Calculated properties

ordered BeZnS1.6Te0.4 (Cm), Au at the Zn position (site 3 of 5), 1-in-10 replacement | MS-B86bl (remark: doubtful: it includes the strain energy of another functional's geometry) | substitution energy 2.03 eV
tribarium tungstate (Ba3WO6) (R-3) | r²SCAN | volume 18.5 Å³/atom
PdAl6Ge2 (P31m), neutral vacancy on the Ge sublattice, cell size N_atoms = 27 | HSE03 | density of states within about 0.4 eV of the Fermi level 0.248 states/eV per atom
SbTeCl (P3m1), nanosheet, 2 monolayers | MS2 | computed smallest direct gap 0.864 eV
Ni2HfGe2 (P4/nmm), (100) surface, 5.6 Å film | WC | density of states within about 0.2 eV of the Fermi level 0.739 states/eV per atom
W3MoGe2Si6 (C2/m), Al substituting for Si (next to 3 Mo, 5 Si and 2 W), 1 in 18 | HSEsol | density of states within about 0.4 eV of the Fermi level 0.135 states/eV per atom
Ag7Au2Cu (Pm) | PET-OMat-S (machine-learned potential) (remark: doubtful: the cell and its end members may not have kept one structure) | energy of mixing from Ag9Cu and Au9Cu in the P2/m structure -33.31 meV/atom
hexagonal gallium telluride (P63/mmc), Mn at the Te position, 1-in-16 replacement | BEEF-vdW | net spin moment of the cell 3 μB | largest spin moment on one atom 3.748 μB
copper(I) nitrate (CuNO3) (R-3c), Ag at the Cu position, 1-in-8 replacement | PBEsol | onset of strong absorption (10 per μm) 0.908 eV | reflectance at 589 nm 42.98 % | refractive index at 589 nm 1.588 | extinction coefficient at 589 nm 2.107 | refractive index at 193 nm 1.521 | extinction coefficient at 193 nm 0.704
Cu2ScAlS2Se2 (C2) | HSE06 | volume 21.5 Å³/atom
Sr5Ca2 (C2/m), (110) surface, 10.6 Å film | rev-vdW-DF2 | density of states within about 0.2 eV of the Fermi level 1.326 states/eV per atom
ZrGe5N8 (I-4), neutral vacancy on the N sublattice (next to 3 Ge), 28-atom cell, chemical potentials of the pure elements | PBEsol | formation energy 2.34 eV
Ti2Ni (Fmmm) | r²SCAN | density of states within about 0.4 eV of the Fermi level 0.814 states/eV per atom
Ba3Ca3As2P4 (P-62m), neutral vacancy on the Ba sublattice, cell size N_atoms = 36 | r²SCAN | mean outward shift of the defect site's first shell of neighbours 0.083 Å | largest shift of a host atom 0.160 Å
ordered In0.25Ga0.75N (P-4m2), C at the N position (next to 2 Ga and 2 In), 1-in-16 replacement | r²SCAN | lattice constant a 3.251 Å | lattice constant c 9.389 Å | mean distance from the doped site to its 4 nearest neighbours 2.066 Å | change in volume per atom 0.577 %
AgZn2InS4 (I-42m), Cu at the Zn position, 1-in-10 replacement | PBEsol (remark: doubtful) | net spin moment of the cell 0.183 μB | largest spin moment on one atom 0.058 μB